Relaxed structures from a DFT study of the Ga vacancy at the As core of the Lomer edge dislocation in GaAs (F-43m)

They can include metastable forms and reference structures, such as a clean host or a free molecule. Learned potentials proposed many of the starting structures, and made any amorphous part.

The defect in the dipole's cell (As280Ga279, net moment 0.5 μB), relaxed in r2SCAN:
559
Lattice="19.9079 -20.1493 -2.0116 19.9108 20.1493 1.9971 0 0 16.0337" pbc="T T T"
Ga 19.92 -17.999 -0.009
As 22.021 -16.565 -0.011
As 18.039 -16.513 -0.01
Ga 20.42 -12.257 -0.014
Ga 24.422 -12.292 -0.014
Ga 16.517 -12.15 -0.017
Ga 12.582 -12.015 -0.033
As 26.507 -10.898 -0.013
As 18.509 -10.761 -0.014
As 22.44 -10.823 -0.014
As 14.596 -10.702 -0.023
As 10.621 -10.632 0.006
Ga 8.627 -6.654 0.001
Ga 12.607 -6.656 -0.007
Ga 16.506 -6.562 -0.009
Ga 20.384 -6.476 -0.01
Ga 24.395 -6.475 -0.013
Ga 28.48 -6.391 -0.01
Ga 32.578 -6.39 -0.012
As 10.619 -5.348 -0.003
As 6.721 -5.206 -0.001
As 14.517 -5.21 -0.006
As 18.368 -5.038 -0.009
As 22.337 -5.028 -0.011
As 26.374 -4.985 -0.015
As 34.684 -4.981 -0.014
As 30.531 -4.87 -0.014
Ga 9.4 -1.224 -0.006
Ga 11.839 -1.227 -0.004
Ga 5.536 -0.81 -0.004
Ga 15.708 -0.811 -0.009
Ga 1.511 -0.73 -0.004
Ga 19.739 -0.732 -0.015
Ga 23.797 -0.676 -0.024
Ga 37.286 -0.69 -0.02
Ga 27.967 -0.597 0.039
Ga 33.184 -0.608 -0.013
Ga 28.788 2.583 1.947
As 19.533 -19.399 1.996
Ga 18.271 -15.097 1.993
Ga 22.243 -15.142 1.993
As 20.311 -13.675 1.993
As 24.336 -13.744 1.992
As 16.456 -13.518 1.994
Ga 18.527 -9.365 1.991
Ga 22.454 -9.375 1.991
Ga 26.502 -9.407 1.992
Ga 10.624 -9.301 2.01
Ga 14.614 -9.347 1.985
As 8.607 -7.994 2.005
As 12.634 -7.993 2.001
As 16.568 -7.942 1.99
As 20.471 -7.904 1.992
As 24.466 -7.941 1.991
As 28.515 -7.895 1.992
Ga 10.616 -4.016 1.999
Ga 6.836 -3.843 2.002
Ga 14.401 -3.845 1.995
Ga 18.183 -3.622 1.994
Ga 22.166 -3.587 1.989
Ga 26.25 -3.536 1.996
Ga 34.811 -3.523 1.991
Ga 30.528 -3.387 2.002
As 8.791 -2.5 1.997
As 12.447 -2.503 2.002
As 5.107 -2.201 2.001
As 16.134 -2.203 1.996
As 20.076 -2.144 1.992
As 24.099 -2.11 1.986
As 28.257 -2.063 2.01
As 36.971 -2.114 1.987
As 32.811 -2.03 1.992
Ga 8.178 1.914 2
Ga 13.061 1.912 2
Ga 4.035 2.104 2.002
Ga 17.206 2.1 1.999
Ga 21.229 2.148 1.999
Ga 25.175 2.22 1.989
Ga 35.885 2.203 1.987
Ga 32.215 2.686 1.969
As 10.621 3.102 1.999
As 6.229 3.465 1.999
As 15.012 3.461 2
As 19.128 3.581 1.998
As 23.102 3.64 1.996
As 26.813 3.944 1.983
As 34.246 3.93 1.985
As 30.467 4.266 1.976
Ga 8.6 7.708 1.998
Ga 12.643 7.707 1.998
Ga 16.727 7.854 1.996
Ga 20.726 7.891 1.993
Ga 24.62 8.011 1.993
Ga 28.514 8.231 2.036
As 10.622 9.226 1.998
As 14.642 9.25 1.997
As 18.705 9.326 1.996
As 22.627 9.397 1.993
As 26.5 9.511 2.008
Ga 24.633 13.605 1.998
Ga 16.755 13.678 1.998
Ga 20.764 13.678 1.998
As 18.813 15.124 1.997
As 22.773 15.126 1.997
Ga 19.93 -18 4
As 22.028 -16.564 3.998
As 18.053 -16.509 3.999
Ga 20.429 -12.253 3.998
Ga 24.426 -12.291 3.997
Ga 16.533 -12.143 4.001
Ga 12.616 -11.984 4.003
As 26.509 -10.898 3.997
As 18.522 -10.754 4
As 22.446 -10.82 3.997
As 10.615 -10.655 4.004
As 14.623 -10.679 4.001
Ga 8.628 -6.65 4.006
Ga 12.614 -6.649 4.001
Ga 16.501 -6.571 3.999
Ga 20.381 -6.477 3.997
Ga 24.386 -6.484 3.998
Ga 28.475 -6.4 3.999
Ga 32.584 -6.4 3.999
As 10.622 -5.347 4.004
As 6.72 -5.203 4.005
As 14.521 -5.204 4.001
As 18.363 -5.043 3.998
As 22.334 -5.028 3.995
As 26.364 -4.997 3.998
As 34.687 -4.985 3.995
As 30.533 -4.884 4
Ga 9.399 -1.226 4.003
Ga 11.836 -1.229 4.005
Ga 5.54 -0.811 4.006
Ga 15.697 -0.815 4.002
Ga 1.521 -0.734 4.006
Ga 19.719 -0.741 4
Ga 23.766 -0.698 3.996
Ga 37.301 -0.697 3.993
Ga 27.857 -0.643 4.001
Ga 33.204 -0.621 3.995
As 7.742 0.533 4.003
As 13.497 0.529 4.006
As 3.661 0.701 4.006
As 17.578 0.697 4.003
As 21.615 0.744 4.002
As 25.655 0.82 3.997
As 35.408 0.817 3.995
As 29.277 1.34 4.008
As 31.758 1.352 3.992
Ga 10.62 4.628 4.003
Ga 6.397 4.908 4.004
Ga 14.842 4.904 4.004
Ga 18.902 5.004 4.002
Ga 22.87 5.054 4
Ga 26.689 5.304 3.986
Ga 34.352 5.303 3.989
Ga 30.51 5.559 3.98
As 8.581 6.203 4.004
As 12.66 6.202 4.003
As 16.809 6.403 4.004
As 20.83 6.476 4.003
As 24.68 6.64 4
As 32.513 6.833 3.991
As 28.517 6.852 4.004
Ga 10.621 10.731 4.003
Ga 14.646 10.742 4.002
Ga 18.69 10.776 4.001
Ga 22.613 10.793 4
Ga 26.505 10.847 4.011
As 16.679 12.212 4.001
As 24.554 12.241 4.005
As 12.634 12.256 4.002
As 20.669 12.251 4
Ga 22.964 16.54 3.999
Ga 18.992 16.559 4
As 21.073 18.013 3.998
As 19.533 -19.399 6.004
Ga 18.271 -15.097 6.006
Ga 22.243 -15.142 6.004
As 20.311 -13.675 6.003
As 24.336 -13.744 6.002
As 16.456 -13.518 6.007
Ga 18.528 -9.362 6.008
Ga 22.451 -9.377 6.004
Ga 26.5 -9.41 6.003
Ga 10.624 -9.3 5.997
Ga 14.614 -9.346 6.016
As 8.607 -7.993 6.007
As 12.634 -7.991 6.002
As 16.569 -7.939 6.011
As 20.472 -7.901 6.005
As 24.463 -7.945 6.003
As 28.514 -7.899 6.002
Ga 10.615 -4.017 6.008
Ga 6.836 -3.845 6.011
Ga 14.399 -3.848 6.007
Ga 18.176 -3.626 6.003
Ga 22.154 -3.598 6.003
Ga 26.236 -3.541 6.002
Ga 34.814 -3.526 6
Ga 30.526 -3.386 6.001
As 8.79 -2.501 6.006
As 12.446 -2.504 6.011
As 5.108 -2.201 6.01
As 16.13 -2.205 6.007
As 20.067 -2.15 6.004
As 24.082 -2.12 6.003
As 28.235 -2.05 6.002
As 36.975 -2.118 5.998
As 32.813 -2.03 6
Ga 8.179 1.914 6.008
Ga 13.056 1.911 6.009
Ga 4.041 2.103 6.011
Ga 17.197 2.099 6.007
Ga 21.216 2.146 6.005
Ga 25.155 2.202 6.005
Ga 35.901 2.206 5.998
Ga 28.788 2.67 6.002
Ga 32.245 2.679 6
As 10.619 3.102 6.009
As 6.232 3.466 6.008
As 15.006 3.461 6.01
As 19.118 3.582 6.008
As 23.09 3.639 6.006
As 26.779 3.946 6.003
As 34.265 3.937 5.999
As 30.512 4.279 6.001
Ga 8.601 7.708 6.009
Ga 12.64 7.707 6.009
Ga 16.719 7.857 6.008
Ga 20.711 7.899 6.007
Ga 24.603 8.015 6.005
Ga 28.511 8.183 6.002
As 10.62 9.226 6.008
As 14.638 9.251 6.008
As 18.695 9.332 6.008
As 22.616 9.403 6.006
As 26.506 9.491 6.005
Ga 24.629 13.612 6.005
Ga 16.759 13.674 6.007
Ga 20.765 13.676 6.006
As 18.814 15.123 6.004
As 22.769 15.13 6.004
Ga 19.921 -17.998 8.009
As 22.021 -16.565 8.007
As 18.04 -16.513 8.008
Ga 20.419 -12.257 8.011
Ga 24.421 -12.293 8.009
Ga 16.518 -12.149 8.017
Ga 12.582 -12.015 8.038
As 26.506 -10.9 8.008
As 18.51 -10.759 8.013
As 22.439 -10.823 8.009
As 14.596 -10.701 8.025
As 10.621 -10.632 8.001
Ga 8.627 -6.653 8.012
Ga 12.607 -6.655 8.01
Ga 16.505 -6.56 8.011
Ga 20.383 -6.474 8.011
Ga 24.387 -6.483 8.007
Ga 28.475 -6.399 8.005
Ga 32.583 -6.399 8.003
As 10.619 -5.347 8.012
As 6.72 -5.205 8.014
As 14.516 -5.208 8.012
As 18.367 -5.035 8.012
As 22.335 -5.026 8.012
As 26.365 -4.996 8.006
As 34.686 -4.983 8.005
As 30.533 -4.883 8.002
Ga 9.399 -1.227 8.012
Ga 11.836 -1.23 8.014
Ga 5.54 -0.811 8.015
Ga 15.697 -0.814 8.012
Ga 1.521 -0.734 8.017
Ga 19.719 -0.742 8.01
Ga 23.766 -0.698 8.011
Ga 37.301 -0.697 8.003
Ga 27.857 -0.643 8.003
Ga 33.204 -0.621 8.005
As 7.743 0.533 8.012
As 13.496 0.529 8.014
As 3.662 0.701 8.015
As 17.579 0.697 8.011
As 21.615 0.744 8.009
As 25.655 0.82 8.012
As 35.408 0.817 8.001
As 29.277 1.34 7.995
As 31.759 1.352 8.009
Ga 10.62 4.628 8.014
Ga 6.396 4.908 8.014
Ga 14.842 4.904 8.014
Ga 18.902 5.004 8.013
Ga 22.87 5.054 8.013
Ga 26.689 5.304 8.019
Ga 34.352 5.303 8.009
Ga 30.51 5.559 8.021
As 8.581 6.203 8.014
As 12.66 6.202 8.014
As 16.809 6.403 8.014
As 20.83 6.476 8.012
As 24.68 6.64 8.009
As 32.513 6.833 8.009
As 28.517 6.852 8.001
Ga 10.621 10.729 8.014
Ga 14.648 10.739 8.014
Ga 18.691 10.776 8.015
Ga 22.613 10.794 8.013
Ga 26.505 10.848 7.998
As 16.68 12.211 8.014
As 24.554 12.243 8.005
As 12.637 12.25 8.014
As 20.669 12.252 8.013
Ga 22.966 16.539 8.01
Ga 18.996 16.556 8.01
As 21.076 18.011 8.009
As 19.518 -19.401 10.011
Ga 18.237 -15.102 10.018
Ga 22.224 -15.145 10.015
As 20.288 -13.682 10.014
As 24.325 -13.748 10.012
As 16.417 -13.53 10.021
Ga 18.527 -9.361 10.014
Ga 22.454 -9.375 10.013
Ga 26.502 -9.407 10.011
Ga 10.615 -9.305 10.015
Ga 14.617 -9.336 10.015
As 8.606 -7.991 10.017
As 12.628 -7.995 10.014
As 16.572 -7.934 10.015
As 20.472 -7.902 10.013
As 24.466 -7.941 10.013
As 28.515 -7.895 10.011
Ga 10.615 -4.017 10.017
Ga 6.837 -3.845 10.02
Ga 14.399 -3.847 10.016
Ga 18.184 -3.618 10.017
Ga 22.166 -3.586 10.018
Ga 26.25 -3.536 10.009
Ga 34.811 -3.522 10.009
Ga 30.528 -3.386 10.001
As 8.791 -2.501 10.016
As 12.446 -2.504 10.021
As 5.108 -2.202 10.02
As 16.132 -2.204 10.017
As 20.077 -2.142 10.019
As 24.099 -2.109 10.022
As 28.257 -2.062 9.994
As 36.971 -2.114 10.01
As 32.81 -2.029 10.009
Ga 8.178 1.914 10.017
Ga 13.061 1.911 10.018
Ga 4.035 2.104 10.02
Ga 17.206 2.1 10.015
Ga 21.229 2.147 10.012
Ga 25.175 2.219 10.021
Ga 35.885 2.203 10.008
Ga 32.216 2.686 10.032
As 10.621 3.102 10.019
As 6.229 3.465 10.017
As 15.012 3.461 10.019
As 19.128 3.581 10.018
As 23.102 3.64 10.017
As 26.813 3.944 10.022
As 34.246 3.93 10.013
As 30.467 4.265 10.025
Ga 8.6 7.707 10.019
Ga 12.643 7.706 10.02
Ga 16.728 7.853 10.021
Ga 20.726 7.892 10.022
Ga 24.62 8.01 10.017
Ga 28.514 8.231 9.968
As 10.622 9.224 10.019
As 14.643 9.249 10.02
As 18.705 9.326 10.021
As 22.627 9.398 10.018
As 26.499 9.511 10.001
Ga 24.633 13.606 10.013
Ga 16.758 13.676 10.017
Ga 20.764 13.679 10.016
As 18.813 15.125 10.016
As 22.773 15.127 10.014
Ga 28.788 2.583 10.055
Ga 19.848 -17.995 12.017
As 21.976 -16.569 12.015
As 17.937 -16.516 12.016
Ga 20.42 -12.256 12.016
Ga 24.421 -12.292 12.015
Ga 16.521 -12.146 12.017
Ga 12.6 -11.992 12.019
As 26.507 -10.898 12.015
As 18.512 -10.758 12.017
As 22.44 -10.823 12.015
As 14.609 -10.686 12.018
As 10.615 -10.64 12.02
Ga 8.627 -6.653 12.023
Ga 12.606 -6.656 12.018
Ga 16.505 -6.561 12.018
Ga 20.384 -6.475 12.017
Ga 24.395 -6.474 12.017
Ga 28.48 -6.391 12.013
Ga 32.578 -6.39 12.014
As 10.618 -5.348 12.021
As 6.72 -5.205 12.023
As 14.516 -5.209 12.02
As 18.368 -5.037 12.018
As 22.337 -5.028 12.018
As 26.374 -4.985 12.019
As 34.685 -4.981 12.014
As 30.531 -4.87 12.016
Ga 9.4 -1.225 12.021
Ga 11.838 -1.227 12.024
Ga 5.536 -0.81 12.025
Ga 15.707 -0.812 12.022
Ga 1.512 -0.73 12.027
Ga 19.739 -0.731 12.026
Ga 23.797 -0.675 12.032
Ga 37.286 -0.689 12.017
Ga 27.966 -0.597 11.965
Ga 33.185 -0.607 12.013
As 7.74 0.532 12.021
As 13.505 0.528 12.021
As 3.654 0.7 12.023
As 17.596 0.696 12.018
As 21.649 0.745 12.014
As 25.728 0.797 11.99
As 35.382 0.811 12.007
As 31.653 1.302 11.974
Ga 10.623 4.628 12.024
Ga 6.39 4.907 12.023
Ga 14.857 4.902 12.025
Ga 18.933 4.998 12.029
Ga 22.921 5.04 12.036
Ga 26.752 5.332 12.032
Ga 34.307 5.286 12.029
As 8.579 6.201 12.023
As 12.668 6.199 12.024
As 16.829 6.396 12.025
As 20.866 6.464 12.028
As 24.714 6.635 12.027
As 32.441 6.781 12.045
As 28.516 6.936 11.975
Ga 10.621 10.732 12.022
Ga 14.646 10.743 12.022
Ga 18.691 10.777 12.022
Ga 22.612 10.797 12.018
Ga 26.509 10.843 12.013
As 16.679 12.213 12.022
As 24.557 12.239 12.016
As 12.635 12.257 12.023
As 20.669 12.253 12.019
Ga 22.965 16.538 12.019
Ga 18.993 16.56 12.021
As 21.075 18.012 12.019
Ga 30.406 5.514 12.075
As 29.214 1.447 12.151
As 19.518 -19.401 14.023
Ga 18.238 -15.103 14.014
Ga 22.225 -15.145 14.016
As 20.288 -13.682 14.016
As 24.325 -13.748 14.016
As 16.418 -13.531 14.013
Ga 18.528 -9.361 14.02
Ga 22.455 -9.374 14.018
Ga 26.504 -9.405 14.018
Ga 10.615 -9.305 14.026
Ga 14.617 -9.336 14.02
As 8.606 -7.992 14.029
As 12.628 -7.995 14.023
As 16.572 -7.935 14.021
As 20.472 -7.903 14.02
As 24.467 -7.94 14.019
As 28.516 -7.891 14.018
Ga 10.615 -4.018 14.026
Ga 6.837 -3.845 14.028
Ga 14.4 -3.848 14.023
Ga 18.185 -3.621 14.021
Ga 22.17 -3.59 14.02
Ga 26.28 -3.512 14.019
Ga 34.803 -3.517 14.017
Ga 30.498 -3.361 14.018
As 8.791 -2.501 14.024
As 12.447 -2.505 14.028
As 5.107 -2.203 14.027
As 16.134 -2.207 14.023
As 20.079 -2.148 14.022
As 24.104 -2.118 14.021
As 36.97 -2.118 14.015
As 28.26 -2.007 14.019
As 32.804 -2.024 14.017
Ga 8.169 1.914 14.025
Ga 13.088 1.912 14.026
Ga 4.006 2.105 14.027
Ga 17.275 2.103 14.023
Ga 21.404 2.159 14.022
Ga 25.568 2.184 14.021
Ga 35.728 2.226 14.015
Ga 31.92 2.613 14.017
As 10.628 3.1 14.026
As 6.213 3.463 14.025
As 15.053 3.457 14.026
As 19.23 3.573 14.025
As 23.361 3.633 14.024
As 34 3.918 14.016
As 27.316 4.009 14.02
As 29.923 4.12 14.017
Ga 8.6 7.708 14.026
Ga 12.643 7.707 14.026
Ga 16.727 7.855 14.026
Ga 20.723 7.894 14.024
Ga 24.612 8.02 14.022
Ga 28.507 8.209 14.019
As 10.622 9.226 14.026
As 14.643 9.251 14.025
As 18.704 9.328 14.025
As 22.622 9.404 14.023
As 26.502 9.508 14.021
Ga 24.633 13.604 14.022
Ga 16.756 13.678 14.025
Ga 20.764 13.678 14.023
As 18.813 15.124 14.023
As 22.773 15.125 14.022
As 29.213 1.447 15.884
As 7.74 0.532 16.029
As 13.505 0.528 16.032
As 3.654 0.701 16.032
As 17.596 0.696 16.03
As 21.648 0.745 16.031
As 35.381 0.81 16.023
Ga 10.623 4.628 16.027
Ga 6.39 4.907 16.028
Ga 14.857 4.903 16.026
Ga 18.933 4.999 16.019
Ga 22.921 5.04 16.011
Ga 26.752 5.332 16.008
Ga 34.307 5.286 16.002
Ga 30.407 5.514 15.959
As 8.579 6.201 16.029
As 12.668 6.199 16.028
As 16.829 6.396 16.027
As 20.866 6.464 16.022
As 24.714 6.636 16.016
As 32.441 6.781 15.988
Ga 10.621 10.734 16.029
Ga 14.646 10.744 16.028
Ga 18.69 10.778 16.028
Ga 22.612 10.797 16.027
Ga 26.509 10.843 16.03
As 16.679 12.213 16.028
As 24.557 12.239 16.028
As 12.634 12.258 16.029
As 20.669 12.253 16.027
Ga 22.965 16.537 16.026
Ga 18.992 16.558 16.027
As 21.074 18.01 16.025
As 25.728 0.797 16.053
As 31.653 1.301 16.061
As 28.516 6.936 16.063
